Computed values

| Compound | Symmetry | Theory | L* (CIELAB colour) | CIELAB a* (+ red, − green) | b* (CIELAB color) | CIELAB chroma C* |
|---|---|---|---|---|---|---|
| cubic VRuRhGa | F4̄3m | r²SCAN | 80 | 1 | 1 | 1 |
| monoclinic MgPt₂Sn₂ | C2/m | r²SCAN | 78 | -1 | 1 | 2 |
| tetragonal Sc₅Rh₄Au | P4/mmm | r²SCAN | 72 | 10 | 19 | 21 |
| orthorhombic MoGaB | Cmcm | r²SCAN | 74 | -1 | -7 | 7 |
| orthorhombic Ba₃Au₄ | Cmcm | r²SCAN | 76 | 2 | 9 | 9 |
| orthorhombic Ba₂Pd | Pnma | r²SCAN | 68 | 0.00 | -3 | 3 |
| orthorhombic Ni₄GaGe | Pmc2₁ | r²SCAN | 79 | 1 | 9 | 9 |
| tetragonal Sc₄IrAg₃ | P4/mmm | r²SCAN | 67 | 8 | 4 | 9 |
| Ni7Si2Sb | I4/mmm | r²SCAN | 80 | -1 | 9 | 9 |
| tetragonal YFe₂Al₂B | P4/mmm | r²SCAN | 71 | -1 | 3 | 4 |
| tetragonal CaNi₂P₂ | P4/nmm | r²SCAN | 74 | 4 | 15 | 16 |
| monoclinic La₂Ge₂Si | C2/m | r²SCAN | 76 | 0.00 | 3 | 3 |
| tetragonal FePd₄Cu₃ | P4/mmm | r²SCAN | 86 | 0.00 | 6 | 6 |
| HfTi5 | P-62m | r²SCAN | 82 | 1 | 2 | 2 |
| hexagonal Ca₂Rh₃Si | P6₃/mmc | r²SCAN | 80 | -3 | 4 | 5 |
| cubic TiVMoMn | F4̄3m | r²SCAN | 78 | 3 | -1 | 3 |
| LaAgO3 | R-3c | r²SCAN | 58 | 3 | 0.00 | 3 |
| orthorhombic Mg₂RhIn₃ | Pmma | r²SCAN | 84 | -1 | 3 | 3 |
| orthorhombic Sc₂NiCuGa₄ | Amm2 | r²SCAN | 78 | 2 | 3 | 4 |
| Zr4PdCu3 | Cm | r²SCAN | 79 | 3 | 11 | 11 |
| trigonal Zr₃Ag₂Zn₄ | P3̄m1 | r²SCAN | 77 | 2 | 1 | 2 |
| cubic WFeCo₂ | Fm3̄m | r²SCAN | 78 | 1 | 0.00 | 1 |
| PtAg8Au2 | Immm | r²SCAN | 86 | -1 | 8 | 8 |
| tetragonal YPd₂Zn₂ | I4/mmm | r²SCAN | 84 | 3 | 17 | 17 |